free-OH-terminated a-SiO<sub>2</sub> with 5.5 HCl/nm² adsorbed (rearranged structure), 1.45 nm² cell by r2SCAN+rVV10 (remark: a rebuilt layer, which a real surface needn't reach; one patch of a glass that a learned potential made) -> mean net atomic charge (Bader) before modification, surface Si that gains 1 added Cl neighbours 3.34 e, mean Bader charge of surface Si bonded to 1 added Cl, after modification 3.30 e, d<sub>bb</sub>(Si–O), mean over intact back bonds, before modification, surface Si bonded to 1 added Cl 1.635 Å, mean d(Si–O) of intact back bonds, post-modification, surface Si with 1 added Cl 1.617 Å
HCl/m-HfO<sub>2</sub>(-111) at a coverage of 10.7 HCl per nm², starting from the clean surface, 1.31 nm² cell by r2SCAN+rVV10 (remark: a rebuilt layer, which a real surface needn't reach) -> mean net atomic charge (Bader) before modification, surface Hf that gains 1 added Cl neighbours 2.69 e, mean Bader charge of surface Hf bonded to 1 added Cl, after modification 2.70 e, d<sub>bb</sub>(Hf–O), mean over intact back bonds, before modification, surface Hf bonded to 1 added Cl 2.160 Å, mean d(Hf–O) of intact back bonds, post-modification, surface Hf with 1 added Cl 2.132 Å
hydroxylated wurtzite ZnO(0001), with 5.6 bridging OH per nm², after replacing 3.7 OH per nm² by F, 1.08 nm² cell by r2SCAN+rVV10 (remark: the polar slab has an unscreened field) -> mean net atomic charge (Bader) before modification, surface Zn that gains 1 added F neighbours 1.31 e, mean Bader charge of surface Zn bonded to 1 added F, after modification 1.33 e, d<sub>bb</sub>(Zn–O), mean over intact back bonds, before modification, surface Zn bonded to 1 added F 2.005 Å, mean d(Zn–O) of intact back bonds, post-modification, surface Zn with 1 added F 1.996 Å
initially bare β-Si3N4(10-10), after adsorbing 6.8 HF per nm², 1.32 nm² cell by r2SCAN+rVV10 (remark: a rebuilt layer, which a real surface needn't reach) -> mean Bader charge before the modification, lifted surface Si bonded to 2 F of the added atoms 3.11 e, post-modification mean Bader charge, lifted surface Si bonded to 2 added F 3.30 e, average length on the unmodified surface of the back bonds to N that stay intact, for surface Si later lifted and bonded to 2 added F 1.694 Å, mean d(Si–N) of intact back bonds after modification (lifted surface Si bearing 2 added F) 1.728 Å
initially bare α-Al2O3(0001), after replacing 5.1 O per nm² by 2 Cl each, 1.37 nm² cell by r2SCAN+rVV10 (remark: a rebuilt layer, which a real surface needn't reach) -> mean net atomic charge (Bader) before modification, surface Al that gains 1 added Cl neighbours 2.58 e, mean Bader charge of surface Al bonded to 1 added Cl, after modification 2.57 e, d<sub>bb</sub>(Al–O), mean over intact back bonds, before modification, surface Al bonded to 1 added Cl 1.847 Å, mean d(Al–O) of intact back bonds, post-modification, surface Al with 1 added Cl 1.853 Å